Formula & Symmetry & System & Method & V/N [A^3/atom] \\
\hline
SiSbAsO7 & P63, no. 173 & biaxial ε_∥ = +2.4%, (11-20) plane & PBE & 14.9 \\
TaNbC2 & P-6 & - & r²SCAN & 12.2 \\